DFT results

formula & space group & case & functional & surface energy [J/m²] \\
\hline
Mo$_4$FeB$_3$ & I4/mcm, no. 140 & (101) slab & r2SCAN & 3.37 \\
ThCuAs$_2$ & P4/nmm, no. 129 & (112) slab & r2SCAN & 0.93 \\
CaNiN & P4$_2$/mmc, no. 131 & (103) slab, spin polarisation off & r2SCAN & 1.54 \\
Mn$_3$FeSi$_4$ & R3, no. 146 & (11$\bar{2}$3) slab & r2SCAN & 1.90 \\